With DFT (PBEsol), we obtain for the (11-20) surface plane of Hf2ZrTiN4 (space group P3m1, #156) (slab thickness = 6.2 Å) an electronic density of states near the Fermi level (within about 0.2 eV) of 0.640 states/eV per atom.